DFT results

Within optB88-vdW on rev-vdW-DF2 geometries, an ordered monolayer of the thiol C6HF5S (R-SH → RS* + H*, R = pentafluorophenyl, H* on a surface anion) on pristine α-Al₂O₃(0001) (remark: not checked against measurements; a small difference, which magnifies errors) is found to have a reaction energy ΔEr per molecule inserted into the monolayer (from 2.56 to 3.41 molecules/nm², negative if downhill) of -1.7 eV.